Simulation summary

Mn-doped GaAs (F-43m, 6.9×10²⁰ cm⁻³, 3.12% of Ga sites substituted), neutral dopant in a -43m configuration, repeated periodically, cell clamped at the dopant-free r2SCAN lattice, SO coupling ignored
functional: r2SCAN meta-GGA
remark: the same calculation in HSE06 missed its lab check
calculated change in the band gap (undoped host with as many holes in jellium): 0.006 eV
rise of the absorption edge (undoped host with as many holes in jellium): 0.422 eV
optical effective mass (undoped host with as many holes in jellium): 0.411 m_e
unscreened plasma energy (undoped host with as many holes in jellium): 1.52 eV